Computed values

Within DFT (LDA), rhombohedral ordered PbSe0.25Te0.75 (R-3m) is found to have an a-axis length of 4.458 Å, a lattice parameter c of 43.63 Å, a density of 8.562 g/cc, an average nearest-neighbor distance ⟨dNN⟩ of 3.134 Å, a shortest bond length from Te to its first coordination sphere of 3.184 Å and a longest Te–neighbour distance in the first coordination sphere of 3.190 Å.